At the the bands' velocities (r²SCAN, with PBEsol's spin-orbit correction) level, NbTa2B2 (P4/mbm, no. 127) shows a r2SCAN plasma energy including any spin-orbit correction of 4.61 eV.